DFT results

[r²SCAN+rVV10] Ac1 Po2 Tl1 (R-3m): magnetization M = 0.00 μB/atom
[r2SCAN meta-GGA] Be1 O6 Ta2 (P321): density = 7.98 g/cm³, formation energy with respect to competing phases = 77 meV/atom, cohesive energy (E_coh) = 7.07 eV per atom
[AMSET (on r²SCAN's bands)] LiGa2AsSe2 (I-4m2), light: 520, lifetime: 1, gap: HSE06, bands: semilocal: μe in the photovoltaic cell = 461.3 cm²/(V s), μp in the cell = 52.9 cm²/(V s)
[r²SCAN+rVV10] F1 O4 Sr2 V1 (P-1): magnetization M = 0.00 μB/atom
[r²SCAN+U] Mg1 Ni2 O4 (Imma): density = 4.91 g/cm³, formation energy with respect to competing phases = 3 meV/atom
[r²SCAN+rVV10] Nb2 O7 Si1 (P21): ΔHf = -2.90 eV per atom
[r2SCAN meta-GGA] MnNb11O12 (I4/mmm): site magnetic moment (max.) = 3.54 μB, magnetic polarization J = 0.00 T, unsigned degree of spin polarisation at EF = 0.00 %, energy by which FM order is favored over the best competing order = -14 meV per magnetic atom
[DFT (PBEsol)] Cu6PdAl7Se14 (P-4m2): density = 4.93 g/cm³, formation energy with respect to competing phases = 41 meV/atom, density of states at the Fermi level = 0.12 per eV per atom
[r²SCAN+DMFT at 600 K with a fixed double counting] TaMn2Fe6 (Imm2): magnetic-ion contribution to the states at the poorer edge of the DMFT gap (0 if there is no gap or a wide band sets it) = 0.00 %, average long-lived magnetic moment of the Mn atoms from DMFT = 3.36 μB
[r²SCAN+rVV10] Bi2 Na1 O6 Sb1 (P21/c), ISPIN = 1: theoretical minimum direct energy gap = 3.34 eV
[optB86b-vdW] Ge2 Mg2 Te3 (R-3m): magnetization M = 0.00 μB/atom
[r²SCAN+rVV10] Pt1 Te5 Ti1 Y1 (C2/m) (remark: the magnetic order is undecided): site magnetic moment (max.) = 0.32 μB, magnetic polarization J = 0.00 T, unsigned degree of spin polarisation at EF = 0.00 %, energy by which FM order is favored over the best competing order = 0.0 meV per magnetic atom
[r²SCAN+U] O16 Ti3 V10 (P1): volume per atom = 10.7 Å^3/atom
[r2SCAN meta-GGA] Fe4 Hf1 P2(201) slab (P42/mnm): surface energy σ = 1.85 J/m^2
[r²SCAN+U] FeIn2AlO6 (Ibca): volume per atom = 11.3 Å^3/atom
[r²SCAN+rVV10] N2 O7 Si1 (P-1): volume per atom = 12.5 Å^3/atom
[r2SCAN meta-GGA] Ge1 V1(210) slab (P213): work function φ = 4.47 eV
[r2SCAN meta-GGA] Ca3 Ge1 Hf2 (P21/m) (remark: the magnetic order is undecided): magnetization M = 0.02 μB/atom
[r2SCAN meta-GGA] Sc2ZrRu (P4/mmm): ΔHf = -0.30 eV per atom
[r2SCAN meta-GGA] In1 O4 Zn2 (Fd-3m): ΔHf = -1.41 eV per atom
[r2SCAN meta-GGA] BaTcSiO5 (Pnnm): ΔHf = -2.59 eV per atom
[r2SCAN meta-GGA] H30 Li6 Mn5 Nb4 (C2/m): density = 3.95 g/cm³, formation energy with respect to competing phases = 17 meV/atom, cohesive energy (E_coh) = 2.91 eV per atom, density of states at the Fermi level = 0.03 per eV per atom
[r²SCAN+U] Fe3 Li1 Mn2 O8 (P43212): site magnetic moment (max.) = 3.92 μB, magnetic polarization J = 0.24 T, energy by which FM order is favored over the best competing order = -208 meV per magnetic atom
[r2SCAN meta-GGA] Na4WSe4S (P-1): ΔHf = -0.95 eV per atom
[HSE06 hybrid DFT] ordered K0.5Na0.5TcO3 (Fm-3m): theoretical band-gap energy = 0.00 eV
[r2SCAN meta-GGA] O2 Zr3 (R-3m): density = 7.03 g/cm³, formation energy with respect to competing phases = 240 meV/atom, cohesive energy (E_coh) = 6.66 eV per atom, density of states at the Fermi level = 0.42 per eV per atom
[r²SCAN+rVV10] Br2 Cl4 O1 Ru2 (Cm): density = 4.33 g/cm³, formation energy with respect to competing phases = 30 meV/atom, cohesive energy (E_coh) = 3.43 eV per atom
[HSE06 hybrid DFT] ilmenite sodium bismuthate (R-3): theoretical band-gap energy = 2.64 eV; vs measured: band gap = 2.62 eV
[r²SCAN+DMFT at 600 K with U = 6.6 eV, J = 0.88 eV and a fixed double counting] Ir2 Mn1 W1 (Pmm2), u: 6.6, j: 0.88, double counting: fixed, bands: r2scan, kelvin: 600: magnetic-ion contribution to the states at the poorer edge of the DMFT gap (0 if there is no gap or a wide band sets it) = 0.00 %
[HSE06+D3] Cr2 S5 Sn2 (P2/c): theoretical band-gap energy = 1.06 eV
[r2SCAN meta-GGA] Fe4CoB2P (I4/mcm): G = 99 GPa, E = 253 GPa
[r2SCAN meta-GGA] Co1 Pd1 Sr1 (P4mm): ΔHf = -0.32 eV per atom